DFT results

compound  space group  method  result
Y3Al  Immm  r2SCAN  interband part of Im ε(ω) at a photon energy of 0.5 eV 55; interband part of Im ε(ω) at a photon energy of 0.75 eV 38; interband part of Im ε(ω) at a photon energy of 1 eV 32; interband part of Im ε(ω) at a photon energy of 1.25 eV 20; interband part of Im ε(ω) at a photon energy of 1.5 eV 18; interband part of Im ε(ω) at a photon energy of 2 eV 18
orthorhombic Rh3Te2  Ibam  r2SCAN  interband part of Im ε(ω) at a photon energy of 3 eV 16; interband part of Im ε(ω) at a photon energy of 5 eV 6.6
orthorhombic Sc5Pd6Zn  Immm  r2SCAN  interband part of Im ε(ω) at a photon energy of 3 eV 5.8; interband part of Im ε(ω) at a photon energy of 5 eV 15
monoclinic Ce3Al  P21/m  r2SCAN  interband part of Im ε(ω) at a photon energy of 3 eV 16; interband part of Im ε(ω) at a photon energy of 5 eV 6.0
hexagonal Sc2TiB6  P6/mmm  r2SCAN  interband part of Im ε(ω) at a photon energy of 3 eV 12; interband part of Im ε(ω) at a photon energy of 5 eV 7.7
Ba3Ag2Zn3  Cmcm  r2SCAN  interband part of Im ε(ω) at a photon energy of 0.5 eV 96; interband part of Im ε(ω) at a photon energy of 0.75 eV 54; interband part of Im ε(ω) at a photon energy of 1 eV 37; interband part of Im ε(ω) at a photon energy of 1.25 eV 25; interband part of Im ε(ω) at a photon energy of 1.5 eV 16; interband part of Im ε(ω) at a photon energy of 2 eV 9.1
Ti4GaAl5  P4/m  r2SCAN  interband part of Im ε(ω) at a photon energy of 0.5 eV 61; interband part of Im ε(ω) at a photon energy of 0.75 eV 44; interband part of Im ε(ω) at a photon energy of 1 eV 36; interband part of Im ε(ω) at a photon energy of 1.25 eV 28; interband part of Im ε(ω) at a photon energy of 1.5 eV 25; interband part of Im ε(ω) at a photon energy of 2 eV 19
monoclinic YMg11Al  C2/m  r2SCAN  interband part of Im ε(ω) at a photon energy of 0.5 eV 88; interband part of Im ε(ω) at a photon energy of 0.75 eV 78; interband part of Im ε(ω) at a photon energy of 1 eV 62; interband part of Im ε(ω) at a photon energy of 1.25 eV 58; interband part of Im ε(ω) at a photon energy of 1.5 eV 46; interband part of Im ε(ω) at a photon energy of 2 eV 22